Simulation summary

C14H12FNO2 [Pc] by r²SCAN+rVV10 shifted to the HSE06 gap -> refractive index along the b axis at 589 nm 1.59, RI at 589 nm (close to the ab-plane normal) 1.84, n(589 nm) at 9° from the a axis 2.35
C8H12IN3 [P-1] by r²SCAN+rVV10 -> average volume of carbon atoms by Bader partitioning 9.4 Å3, average volume of hydrogen atoms by Bader partitioning 6.4 Å3, average volume of nitrogen atoms by Bader partitioning 15.2 Å3, average volume of iodine atoms by Bader partitioning 57.8 Å3
SrCa2SbO6 [R-3] by r²SCAN -> O magnetic moment 0.16 μB
Ca2ZrTiN4 [P2/m] by r²SCAN -> volume 12.4 Å³ per atom
MnAl2I6Br2 [C2/m] by r²SCAN+U+rVV10 -> mean atoms-in-molecules (AIM) charge on Mn 1.22 e, mean atoms-in-molecules (AIM) charge on Al 2.24 e, mean atoms-in-molecules (AIM) charge on I -0.69 e, mean atoms-in-molecules (AIM) charge on Br -0.79 e
Be3(PO4)2 [C2/c] by HSE06 -> calculated bandgap 8.60 eV
HfPdGa [P-62c] by r²SCAN -> EFG tensor eigenvalue V_zz for Hf 11.2 ×10²¹ V/m², EFG asymmetry parameter η at the Hf site 0.82, size of the Hf NMR quadrupolar coupling C_Q 912 MHz, highest Hf NQR frequency 181 MHz, EFG tensor eigenvalue V_zz for Ga -3.71 ×10²¹ V/m², EFG asymmetry parameter η at the Ga site 0.94
Fe3Si [Pm-3m] by r²SCAN -> electronic density of states at the Fermi level N(E_F) 0.48 per eV per atom
Y2Ir3Ge [P6_3/mmc] by r²SCAN -> EFG tensor eigenvalue V_zz for Y 1.33 ×10²¹ V/m², EFG asymmetry parameter η at the Y site 0.00, EFG tensor eigenvalue V_zz for Ge -3.96 ×10²¹ V/m², EFG asymmetry parameter η at the Ge site 0.00, size of the Ge NMR quadrupolar coupling C_Q 18.8 MHz, highest Ge NQR frequency 3.13 MHz
Fe6O7F5 [C2] by r²SCAN+U -> elastic stiffness C11 228 GPa, elastic stiffness C12 63.6 GPa, elastic stiffness C13 105 GPa, elastic stiffness C22 338 GPa, elastic stiffness C23 75.0 GPa, elastic stiffness C33 258 GPa
La6Co2Au [Immm] by r²SCAN -> resistivity × MFP, worst axis 33.9 ×10⁻¹⁶ Ω m²
Ta4WMo [P4/mmm] by r²SCAN -> average volume of tantalum atoms by Bader partitioning 16.5 Å3, average volume of tungsten atoms by Bader partitioning 19.2 Å3, average volume of molybdenum atoms by Bader partitioning 17.9 Å3
GeSb4Se7 [P-3m1] by HSE06 -> calculated bandgap 0.39 eV
ZrTi5N6 [C2/m] by r²SCAN (remark: metallic, and in good metals electrons carry most of the heat) -> Pugh's ratio B/G 1.56, longitudinal acoustic velocity 9.56 km/s, v_t 5.62 km/s, v_m 6.22 km/s, T_Debye 862 K, minimal lattice thermal conductivity (k_min) 2.5 W/(m·K)
TiO(SeO4) [Pnma] by r²SCAN -> n-type DOS effective mass 5.6 m_0, effective density of states in the conduction band at 300 K 3.3e+20 cm⁻³, energy separation between the two lowest conduction bands 0.00 eV, m_h 2.0 m_0, density of states effective mass of holes 6.4 m_0, effective density of states in the valence band at 300 K 4.1e+20 cm⁻³
ZrFe [Cmcm] by r²SCAN -> formation energy per atom 0.02 eV per atom
RbTl2MoF6 [P21/c] by HSE06 -> calculated E_g (direct) 3.09 eV
Cs2Rb4Be2O5 [C2/m] by r²SCAN -> cesium 5p occupation number per atom 5.9, occupied Cs 5p band center relative to the valence band maximum -8.46 eV, rubidium 4p occupation number per atom 5.9, occupied Rb 4p band center relative to the valence band maximum -10.75 eV, oxygen 2p occupation number per atom 5.3, occupied O 2p band center relative to the valence band maximum -1.16 eV
Y2Zn12Ga5 [R-3m] by r²SCAN -> absorptive part of the interband relative permittivity at 3 eV 20, absorptive part of the interband relative permittivity at 5 eV 4.6
Sb2Te [Cmcm] by r²SCAN+rVV10 -> plasma frequency ω_p 7.64 eV, root mean square (RMS) electron velocity on the Fermi surface 11.7 ×10⁵ m/s, ρλ 10.3 ×10⁻¹⁶ Ω m², ω_p,min 6.59 eV, max. plasma freq. 8.54 eV, ρλ along the most favorable axis 8.40 ×10⁻¹⁶ Ω m²
Y4Pd6Pt7 [Im-3m] by r²SCAN -> yttrium 4d occupation number per atom 1.9, centroid of the occupied Y 4d PDOS (E_F = 0) -3.07 eV, palladium 4d occupation number per atom 9.3, centroid of the occupied Pd 4d PDOS (E_F = 0) -2.94 eV, platinum 5d occupation number per atom 9.1, centroid of the occupied Pt 5d PDOS (E_F = 0) -3.04 eV
BaAg2SiTeSe3 [Cm] by r²SCAN+rVV10 -> convex hull distance ΔE_hull 46 meV per atom, cohesive energy per atom 3.83 eV per atom, mass density 5.71 g/cc, spin-orbit-corrected formation energy per atom -0.827 eV per atom
Mn2Sb3O5I3 [P-1] by r²SCAN+U+rVV10 -> m_e* 1.10 m_0
K3PuO4 [Cmmm] by r²SCAN+U -> mean atoms-in-molecules (AIM) charge on K 0.82 e, mean atoms-in-molecules (AIM) charge on Pu 2.48 e, mean atoms-in-molecules (AIM) charge on O -1.24 e
ScZn2Sn2 [Cmcm] by r²SCAN -> average volume of scandium atoms by Bader partitioning 12.5 Å3, average volume of zinc atoms by Bader partitioning 16.1 Å3, average volume of tin atoms by Bader partitioning 26.8 Å3
Mg2FeNbO6 [R3] by r²SCAN+U -> formation energy per atom -2.71 eV per atom
MgPtIn [P-62m] by r²SCAN -> absorptive part of the interband relative permittivity at 0.5 eV 67, absorptive part of the interband relative permittivity at 0.75 eV 91, absorptive part of the interband relative permittivity at 1 eV 77, absorptive part of the interband relative permittivity at 1.25 eV 41, absorptive part of the interband relative permittivity at 1.5 eV 27, absorptive part of the interband relative permittivity at 2 eV 15
FeClF6 [P2_1] by r²SCAN+U+rVV10 -> net magnetization 0.00 μB per atom
HfTa2Ir9 [P4/mmm] by r²SCAN -> formation energy per atom -0.80 eV per atom
LaRuSi3 [I4mm] by r²SCAN -> mean atoms-in-molecules (AIM) charge on La 1.52 e, mean atoms-in-molecules (AIM) charge on Ru -1.36 e, mean atoms-in-molecules (AIM) charge on Si -0.05 e
Zr4RhZn3 [P4/mmm] by r²SCAN -> absorptive part of the interband relative permittivity at 3 eV 12, absorptive part of the interband relative permittivity at 5 eV 8.1
Rb2Tl2SnBr6 [C2/m] by HSE06 -> calculated bandgap 3.20 eV